Computed values

According to HISS, interstitial O near the interface of amorphous HfO2 on amorphous In2O3 (6.8 Å into the amorphous In2O3 from interface 1, bonded to 1 In + 2 O at charge +2, bonded to 4 In at charge -2) (remark: one site in one model; shallow levels aren't counted; includes a wider rearrangement of the stack; the defect moves or rebonds away from this site; its depth differs with its charge) has a stable charge state at the a-In2O3 VBM of 2 e and a stable charge state with the Fermi level at the conduction band minimum of a-In2O3 of -2 e.